{"formula": "decomposition of surface-bound H2O to surface-bound OH and hydrogen adatom on Ir(100)", "xc": "optB88-vdW//rev-vdW-DF2", "remark": "the same calculation in rev-vdW-DF2 missed its lab check", "activation energy from the adsorbed reactant [eV]": 0.71, "ETS − E(gas-phase reactant) [eV]": 0.15}